DFT results

La5Sn3O in Fmmm, F substituting for O, 1 in 4 | r²SCAN | average DOS within approximately ±0.4 eV of the Fermi level 0.785 states/eV per atom
HfFeCoGa in F-43m | PBEsol+SOC | average DOS within approximately ±0.4 eV of the Fermi level 0.505 states/eV per atom
MAB phase Mo2AlB2 in Cmmm | SOGGA | average DOS within approximately ±0.4 eV of the Fermi level 0.425 states/eV per atom
Mg3Ir2RhIn3 in P-62m, neutral In vacancy, 27-atom cell | HSE | average DOS within approximately ±0.4 eV of the Fermi level 0.330 states/eV per atom